Calculated properties

| Compound | Theory | Remark | Result |
|---|---|---|---|
| one H atom captured in an O vacancy in a-InGaZnO_x (In:Ga:Zn = 4:1:1) | HSE06 (relaxed in HSE06) | a learned potential made the glass; not checked against measurements | std. dev. of ΔE_r per H over sites, vacancy filled from H2 gas, charge 0 when empty and +1 when filled, Fermi level at the conduction band minimum 0.21 eV; std. dev. of ΔE_r per H over sites, vacancy filled from H2 gas, charge +2 when empty and +1 when filled, Fermi level at the conduction band minimum 0.45 eV |
| two H trapped at one O vacancy in amorphous In–Ga–Zn–O with an In:Ga:Zn cation ratio of 1:4:1 | r²SCAN | a learned potential made the glass; not checked against measurements | std. dev. of ΔE_r per H over sites, vacancy filled from H2 gas, charge 0 when empty and 0 when filled, Fermi level at the conduction band minimum 0.23 eV; std. dev. of ΔE_r per H over sites, vacancy filled from H2 gas, charge +2 when empty and 0 when filled, Fermi level at the conduction band minimum 0.22 eV |